MgTiPtZn (F-43m) by BLYP (remark: doubtful: it includes the strain energy of another functional's geometry) -> ΔHf -0.66 eV/atom